DFT results

According to LAK, Br₆CsLiTe (P312) (remark: doubtful) has a hole effective mass (harmonic mean over directions) of 6.962 mₑ.
According to r2SCAN, GaAl2BN4 (I-42m) has a hole effective mass (harmonic mean over directions) of 0.613 mₑ.
At the LDA level, H₄Li₄OS₃ (Pm) shows a hole effective mass (harmonic mean over directions) of 0.862 mₑ.
According to r2SCAN, Au2Al2SeS3 (P1) has a hole effective mass (harmonic mean over directions) of 0.396 mₑ, a maximum phonon frequency at Γ (simulation cell) of 430.6 cm⁻¹ and an energy relative to the composition-weighted average of AuAlS₂ and AuAlSe₂ in their P2/c forms of 8.248 meV atom⁻¹.